Q: What does HSE06 on r2SCAN+rVV10 geometries give for a free-standing (100) slab of monoclinic (P21/c) HfO2 with 6 cation layers (adsorbate density 3 H2O/27 Å² on each face) (remark: this method missed its lab check; some molecules are loosely bound and turn easily; sensitive to the arrangement of H; the k-mesh can miss a band edge)?
A: The ionisation energy (from the bulk band edge, face with the higher vacuum level) is 8.53 eV and the ionisation energy (from the bulk band edge, face with the lower vacuum level) is 7.29 eV.

Q: What does r2SCAN+rVV10 give for a slab model of the tetragonal ZrO2 (101) surface (P42/nmc, free-standing, 8 cation layers) (clean slab, indexed to a 3.6 × 3.6 × 5.2 Å bulk cell) (remark: not checked against measurements; the k-mesh can miss a band edge)?
A: The ionisation energy (mean of both faces) is 7.14 eV, the electron affinity (mean of both faces) is 2.94 eV and the calculated band gap (counting any surface states) is 4.2 eV.

Task: estimate the r2SCAN+rVV10 result for a free-standing (-111) slab of monoclinic (P21/c) Hf0.5Zr0.5O2 with 10 cation layers (interleaved Hf and Zr atomic planes, adsorbate-free) (remark: not checked against measurements; the k-mesh can miss a band edge).
Answer: ionisation energy (face with the higher vacuum level) 6.84 eV, ionisation energy (face with the lower vacuum level) 6.79 eV, electron affinity (face with the higher vacuum level) 2.96 eV, electron affinity (face with the lower vacuum level) 2.91 eV and calculated band gap (counting any surface states) 3.9 eV